Q: What does r2SCAN+rVV10 give for Ga2ZrI6 (space group R-3)?
A: The square root of the per-axis mean-square displacement (MSD) of Ga at 0 K is 0.062 Å, the square root of the per-axis mean-square displacement (MSD) of Zr at 0 K is 0.043 Å and the square root of the per-axis mean-square displacement (MSD) of I at 0 K is 0.048 Å.

Q: What does r2SCAN meta-GGA give for SnAuMn (space group F-43m)?
A: The square root of the per-axis mean-square displacement (MSD) of Mn at 0 K is 0.048 Å, the square root of the per-axis mean-square displacement (MSD) of Au at 0 K is 0.034 Å and the square root of the per-axis mean-square displacement (MSD) of Sn at 0 K is 0.037 Å.

Q: What does r2SCAN meta-GGA give for CrEuTeO6 (space group P-31c)?
A: The square root of the per-axis mean-square displacement (MSD) of Eu at 0 K is 0.033 Å, the square root of the per-axis mean-square displacement (MSD) of Cr at 0 K is 0.037 Å, the square root of the per-axis mean-square displacement (MSD) of Te at 0 K is 0.029 Å and the square root of the per-axis mean-square displacement (MSD) of O at 0 K is 0.055 Å.

Q: What does r2SCAN+U give for FeInB2O6 (space group R-3)?
A: The square root of the per-axis mean-square displacement (MSD) of Fe at 0 K is 0.038 Å, the square root of the per-axis mean-square displacement (MSD) of In at 0 K is 0.032 Å, the square root of the per-axis mean-square displacement (MSD) of B at 0 K is 0.050 Å and the square root of the per-axis mean-square displacement (MSD) of O at 0 K is 0.053 Å.

Task: estimate the r2SCAN+rVV10 result for Bi2SrBa2 (space group P-3m1).
Answer: square root of the per-axis mean-square displacement (MSD) of Ba at 0 K 0.044 Å, square root of the per-axis mean-square displacement (MSD) of Sr at 0 K 0.054 Å and square root of the per-axis mean-square displacement (MSD) of Bi at 0 K 0.039 Å

Task: estimate the r2SCAN+U+rVV10 result for V3As2O9 (space group P4bm).
Answer: square root of the per-axis mean-square displacement (MSD) of V at 0 K 0.039 Å, square root of the per-axis mean-square displacement (MSD) of As at 0 K 0.038 Å and square root of the per-axis mean-square displacement (MSD) of O at 0 K 0.059 Å

Q: What does r2SCAN meta-GGA give for GdV6Sn6 (space group P6/mmm)?
A: The square root of the per-axis mean-square displacement (MSD) of Gd at 0 K is 0.034 Å, the square root of the per-axis mean-square displacement (MSD) of V at 0 K is 0.042 Å and the square root of the per-axis mean-square displacement (MSD) of Sn at 0 K is 0.035 Å.

Task: estimate the r2SCAN meta-GGA result for Ca4GeP4 (space group P42/nmc).
Answer: square root of the per-axis mean-square displacement (MSD) of Ca at 0 K 0.054 Å, square root of the per-axis mean-square displacement (MSD) of Ge at 0 K 0.041 Å and square root of the per-axis mean-square displacement (MSD) of P at 0 K 0.053 Å

Task: estimate the r2SCAN meta-GGA result for AgY3SiS7 (space group P63).
Answer: square root of the per-axis mean-square displacement (MSD) of Ag at 0 K 0.043 Å, square root of the per-axis mean-square displacement (MSD) of Y at 0 K 0.042 Å, square root of the per-axis mean-square displacement (MSD) of Si at 0 K 0.047 Å and square root of the per-axis mean-square displacement (MSD) of S at 0 K 0.051 Å

Q: What does r2SCAN meta-GGA give for La4O4Se2S (space group Amm2)?
A: The square root of the per-axis mean-square displacement (MSD) of La at 0 K is 0.033 Å, the square root of the per-axis mean-square displacement (MSD) of O at 0 K is 0.058 Å, the square root of the per-axis mean-square displacement (MSD) of Se at 0 K is 0.046 Å and the square root of the per-axis mean-square displacement (MSD) of S at 0 K is 0.059 Å.

Task: estimate the r2SCAN+rVV10 result for beta-BiI (space group C2/m).
Answer: square root of the per-axis mean-square displacement (MSD) of Bi at 0 K 0.040 Å and square root of the per-axis mean-square displacement (MSD) of I at 0 K 0.049 Å

Task: estimate the r2SCAN meta-GGA result for TaMgN2 (space group I41/amd).
Answer: square root of the per-axis mean-square displacement (MSD) of Mg at 0 K 0.046 Å, square root of the per-axis mean-square displacement (MSD) of Ta at 0 K 0.028 Å and square root of the per-axis mean-square displacement (MSD) of N at 0 K 0.049 Å

Task: estimate the r2SCAN meta-GGA result for Cu3GeO2(PO4)2 (space group P21/m).
Answer: square root of the per-axis mean-square displacement (MSD) of Cu at 0 K 0.044 Å, square root of the per-axis mean-square displacement (MSD) of Ge at 0 K 0.035 Å, square root of the per-axis mean-square displacement (MSD) of P at 0 K 0.039 Å and square root of the per-axis mean-square displacement (MSD) of O at 0 K 0.059 Å

Task: estimate the r2SCAN meta-GGA result for RhAuS2 (space group R-3m).
Answer: square root of the per-axis mean-square displacement (MSD) of Au at 0 K 0.040 Å, square root of the per-axis mean-square displacement (MSD) of Rh at 0 K 0.031 Å and square root of the per-axis mean-square displacement (MSD) of S at 0 K 0.043 Å

Task: estimate the r2SCAN meta-GGA result for MgSrSi (space group Pnma).
Answer: square root of the per-axis mean-square displacement (MSD) of Sr at 0 K 0.045 Å, square root of the per-axis mean-square displacement (MSD) of Mg at 0 K 0.061 Å and square root of the per-axis mean-square displacement (MSD) of Si at 0 K 0.055 Å

Q: What does r2SCAN+rVV10 give for K2LaBiTe4 (space group P2/m)?
A: The square root of the per-axis mean-square displacement (MSD) of K at 0 K is 0.065 Å, the square root of the per-axis mean-square displacement (MSD) of La at 0 K is 0.040 Å, the square root of the per-axis mean-square displacement (MSD) of Bi at 0 K is 0.040 Å and the square root of the per-axis mean-square displacement (MSD) of Te at 0 K is 0.042 Å.

Task: estimate the r2SCAN+rVV10 result for K2S (space group Fm-3m).
Answer: square root of the per-axis mean-square displacement (MSD) of K at 0 K 0.065 Å and square root of the per-axis mean-square displacement (MSD) of S at 0 K 0.063 Å

Task: estimate the r2SCAN meta-GGA result for Zn2Mo3N (space group P4132).
Answer: square root of the per-axis mean-square displacement (MSD) of Mo at 0 K 0.035 Å, square root of the per-axis mean-square displacement (MSD) of Zn at 0 K 0.040 Å and square root of the per-axis mean-square displacement (MSD) of N at 0 K 0.052 Å

Task: estimate the r2SCAN+rVV10 result for InLiK2As2 (space group Cmce).
Answer: square root of the per-axis mean-square displacement (MSD) of K at 0 K 0.064 Å, square root of the per-axis mean-square displacement (MSD) of Li at 0 K 0.095 Å, square root of the per-axis mean-square displacement (MSD) of In at 0 K 0.040 Å and square root of the per-axis mean-square displacement (MSD) of As at 0 K 0.045 Å

Q: What does r2SCAN meta-GGA give for SrPdF4 (space group I4/mcm)?
A: The square root of the per-axis mean-square displacement (MSD) of Sr at 0 K is 0.041 Å, the square root of the per-axis mean-square displacement (MSD) of Pd at 0 K is 0.037 Å and the square root of the per-axis mean-square displacement (MSD) of F at 0 K is 0.065 Å.

Task: estimate the r2SCAN meta-GGA result for half-Heusler LuNiSb (space group F-43m).
Answer: square root of the per-axis mean-square displacement (MSD) of Lu at 0 K 0.031 Å, square root of the per-axis mean-square displacement (MSD) of Ni at 0 K 0.042 Å and square root of the per-axis mean-square displacement (MSD) of Sb at 0 K 0.033 Å

Task: estimate the r2SCAN meta-GGA result for FeCu2SiSe4 (space group I-42m).
Answer: square root of the per-axis mean-square displacement (MSD) of Cu at 0 K 0.053 Å, square root of the per-axis mean-square displacement (MSD) of Fe at 0 K 0.049 Å, square root of the per-axis mean-square displacement (MSD) of Si at 0 K 0.049 Å and square root of the per-axis mean-square displacement (MSD) of Se at 0 K 0.042 Å

Task: estimate the r2SCAN meta-GGA result for ζ-Fe2N-type W2C.
Answer: square root of the per-axis mean-square displacement (MSD) of W at 0 K 0.027 Å and square root of the per-axis mean-square displacement (MSD) of C at 0 K 0.048 Å

Q: What does r2SCAN meta-GGA give for Mn3Ba2As2O2 (space group I4/mmm)?
A: The square root of the per-axis mean-square displacement (MSD) of Ba at 0 K is 0.037 Å, the square root of the per-axis mean-square displacement (MSD) of Mn at 0 K is 0.046 Å, the square root of the per-axis mean-square displacement (MSD) of As at 0 K is 0.042 Å and the square root of the per-axis mean-square displacement (MSD) of O at 0 K is 0.064 Å.